Simulation summary

According to DFT-r2SCAN, Ni$_2$MnS$_3$ (space group P6$_3$/mmc, hexagonal) (transition: Néel) has an energy of the spin-disordered state relative to the magnetically ordered state of 115 meV per spin, a retention of local moment size upon spin disordering of 103 % and a pressure change on spin disordering of 1.4 GPa.